Simulation summary

According to DFT (PBEsol), Li2Cu2TiS4 in I-42m has a static refractive index n(0) averaged over directions of 2.457. According to DFT (PBEsol), Cs2CaMgSb2 in P-4m2 has a static refractive index n(0) averaged over directions of 2.678. According to DFT (PBEsol), ordered In0.5Ga0.125Al0.375P in P-4m2, #115 has a static refractive index n(0) averaged over directions of 3.147. According to DFT (PBEsol), ordered ZrSn0.5Ge0.5O4 in Cmmm, #65 has a static refractive index n(0) averaged over directions of 2.198.